DFT results

amorphous In-Ga-Zn oxide (In:Ga:Zn = 4:1:1), In atom (bonded to 5 O at 2.06 to 2.21 Å), defect-free, quenched sample 4 by r2SCAN with semicore states (remark: such values missed their lab check, which had only other elements; a learned potential made the glass) -> ¹¹⁵In NMR quadrupolar coupling parameter C_Q 50 MHz
amorphous InGaZnO4 of low density (5.24 g/cm³), In atom (bonded to 5 O; to 6 O without the defect; 3.39 Å from the defect) at an O vacancy (charge +2; the missing O was bonded to 1 Ga and 2 Zn; nearest metals Zn at 2.1 Å, Zn at 3.1 Å, Zn at 3.3 Å, Zn at 3.4 Å and In at 3.4 Å) by HSE06 on r2SCAN geometries (remark: such values missed their lab check, which had only other elements; a learned potential made the glass; includes a lasting rearrangement of the glass) -> ¹¹⁵In NMR quadrupolar coupling parameter C_Q -269 MHz
amorphous indium gallium zinc oxide with an atomic ratio of In:Ga:Zn = 3:1:1, In atom (bonded to 5 O at 2.05 to 2.47 Å), defect-free, quenched sample 1 by r2SCAN meta-GGA (remark: such values missed their lab check, which had only other elements; a learned potential made the glass; the sign means little, as η is near 1) -> ¹¹⁵In NMR quadrupolar coupling parameter C_Q 201 MHz, η (EFG) 0.91
amorphous indium gallium oxide with an atomic In:Ga ratio of 3:1, In atom (bonded to 4 O; to 5 O without the defect; 3.65 Å from the defect) at an O vacancy holding one H (charge +1; as H on metal; the missing O was bonded to 3 In and 1 Ga; nearest metals Ga at 1.7 Å, In at 2.2 Å, In at 2.5 Å, Ga at 3.3 Å and In at 3.4 Å) by r2SCAN meta-GGA (remark: such values missed their lab check, which had only other elements; a learned potential made the glass) -> ¹¹⁵In NMR quadrupolar coupling parameter C_Q -296 MHz, η (EFG) 0.89